DFT results

Compound  Space group  Theory  Formation energy [eV per atom]
KMn2Se3  C2/m  r2SCAN+rVV10  -0.96